{"formula": "bare Rh(111) surface", "case": "Cl atom (in Cl3MoO; bonded to Mo, and to Rh of the surface; one of 2 alike) of the adsorbed product of the step MoOCl4 → MoOCl3* + Cl*, coverage 1.01 per nm²", "xc": "r2SCAN ΔSCF on r2SCAN+rVV10 geometries", "remark": "its lab check passed, but had no case like this; the product may have lower forms", "Cl 2p3/2 BE (vs. E_F, one-point calibration to experiment) [eV]": 198.44}